First-principles data

Formula & Case & Method & Result \\
\hline
the reactant complex of the gas-phase oxidative addition Ru(cod)(CO)2 + SiH2Cl2 → RuH(SiHCl2)(cod)(CO)2 & singlet; cod: 1,5-cyclooctadiene & ωB97X-D3(BJ) & scissile Si–H bond distance 1.47 Å; silicon-hydrogen bond order from Mayer analysis for the bond that the reaction breaks 0.95; distance between the Ru and Si atoms that become bonded in the reaction 3.46 Å; Ru-Si MBO (bond formed on reaction) 0.04; distance between the Ru and H atoms that become bonded in the reaction 3.48 Å; Ru-H MBO (bond formed on reaction) 0.00 \\
third intermediate in the aqueous cleavage of the Si-H bond of SiH(NH2)2-H (a cluster model of hydrogen-rich nitride or polysilazane) by F⁻ & 3 further explicit waters, etchant at 1 mol/L, associative path; at this point: with the bond broken and a new group on the center & B3LYP-D4/C-PCM & length of the Si–H bond to the leaving group 3.710 Å \\
ligand-exchange pathway from SiH$_{3}$I + AlH$_{3}$ to SiH$_{4}$ + AlH$_{2}$I in the gas phase & - & ωB97X-D3(BJ) & length of the newly formed Si–H bond in the first product 1.48 Å; Mayer bond order (MBO) of the newly formed Si–H bond in the first product 0.96; Hirshfeld charge of Si in the first product 0.29 e; r_Al–I (new bond in product 2) 2.45 Å; Mayer's bond order for the new aluminum-iodine bond in the second-listed product 1.20; Al Hirshfeld charge (product 2) 0.46 e \\
gas-phase protolysis SiH(N(CH3)2)3 + HBr → SiBr(N(CH3)2)3 + H2 & - & ωB97X-D3(BJ) & length of the first reactant's silicon–hydrogen bond undergoing reaction 1.49 Å; Si–H Mayer bond order in the first reactant (reacting bond) 0.97; Hirshfeld atomic charge on silicon in reactant 1 0.41 e; R_H–Br (reacting bond in reactant 2) 1.42 Å; H–Br Mayer bond order in the second reactant (reacting bond) 0.99 \\
transition state for gas-phase ligand exchange between SiH$_{3}$N(CH$_{3}$)$_{2}$ and SiF$_{4}$ to give SiH$_{2}$FN(CH$_{3}$)$_{2}$ and SiHF$_{3}$ & on the singlet surface & ωB97X-D3(BJ) & incipient Si–H bond distance 1.58 Å; Mayer bond order of the forming Si-H bond 0.56 \\
intermediate in the aqueous cleavage of the Si-H bond of Si(SiH3)F2-H (a cluster model of silicon) by water (helped by NH3) & 3 further explicit waters, etchant at 1 mol/L, associative path; at this point: adduct & B3LYP-D4/C-PCM & length of the Si–H bond to the leaving group 1.483 Å; Si–O distance to the incoming group 1.697 Å; angle between the newly formed bond and the leaving-group bond 117 ° \\
gas-phase abstraction SiH(N(CH3)2)3 + CH3 → Si(N(CH3)2)3 + CH4 & - & ωB97X-D3(BJ) & length of the first reactant's silicon–hydrogen bond undergoing reaction 1.49 Å; Si–H Mayer bond order in the first reactant (reacting bond) 0.97; Hirshfeld atomic charge on silicon in reactant 1 0.41 e \\
transition state in the aqueous oxidation of the Si-H bond of Si-H on the dimer of a nine-atom cage cut from Si(100) and capped with H (a cluster model of silicon) by H2O2 with HF & 3 further explicit waters, etchant at 1 mol/L, its parts already together, one-step oxidation; at this point: Si-O forms, H-O forms, Si-H breaks, O-O breaks and 4 H transfers & B3LYP-D4/C-PCM & length of the Si–H bond to the leaving group 1.544 Å; imag. freq. (abs. value) 532 cm⁻¹; Si···O distance for the bond being formed 1.869 Å; bond angle between the attacking and departing groups 64 ° \\
second transition state in the aqueous cleavage of the Si-H bond of SiH-H on an edge of a ten-atom cage cut from silicon and capped with H, as on a (100) face (a cluster model of silicon) by HF2⁻ with NH4⁺ & 3 further explicit waters, etchant at 1 mol/L, its parts already together, associative path; at this point: Si-H breaks and H transfer & B3LYP-D4/C-PCM & length of the Si–H bond to the leaving group 1.875 Å; imag. freq. (abs. value) 330 cm⁻¹ \\
transition state in the aqueous oxidation of the Si-H bond of SiH2(SiH3)-H (a cluster model of silicon) by H2SO5 & 3 further explicit waters, etchant at 1 mol/L, its parts already together, one-step oxidation; at this point: Si-O forms, H-O forms, Si-H breaks, O-O breaks and H transfer & B3LYP-D4/C-PCM & length of the Si–H bond to the leaving group 1.586 Å; imag. freq. (abs. value) 775 cm⁻¹; Si···O distance for the bond being formed 2.908 Å; bond angle between the attacking and departing groups 10 ° \\
reactant complex of the gas-phase insertion SiH(N(CH3)2)3 + GeH2 → CH3N(CH3)Si(GeH3)(N(CH3)2)N(CH3)CH3 & multiplicity = 1 & ωB97X-D3(BJ) & scissile Si–H bond distance 1.48 Å; silicon-hydrogen bond order from Mayer analysis for the bond that the reaction breaks 1.00; distance between the Si and Ge atoms that become bonded in the reaction 3.22 Å; Si-Ge MBO (bond formed on reaction) 0.08; distance between the Ge and H atoms that become bonded in the reaction 3.33 Å; Ge-H MBO (bond formed on reaction) 0.00 \\
gas-phase formation of SiHI$_{2}$SiCl$_{3}$ and SiHCl$_{3}$ from SiH$_{2}$I$_{2}$ and Si$_{2}$Cl$_{6}$ by silylation & - & ωB97X-D3(BJ) & length of the first reactant's silicon–hydrogen bond undergoing reaction 1.48 Å; Si–H Mayer bond order in the first reactant (reacting bond) 0.94; Hirshfeld atomic charge on silicon in reactant 1 0.24 e; Si-Si bond length (reacting bond, second reactant) 2.31 Å; Mayer bond index of the reacting Si–Si bond of the second reactant 0.90; q(Si) (Hirshfeld, reacting atom of reactant 2) 0.24 e \\
first transition state in the aqueous oxidation of the Si-H bond of Si(CH3)3-H (a cluster model of hydrogen-rich SiC or SiCO) by HO2⁻ & 3 further explicit waters, etchant at 1 mol/L, multistep oxidation; at this point: Si-O forms and H transfer & B3LYP-D4/C-PCM & length of the Si–H bond to the leaving group 1.565 Å; imag. freq. (abs. value) 169 cm⁻¹; Si···O distance for the bond being formed 2.363 Å; bond angle between the attacking and departing groups 173 ° \\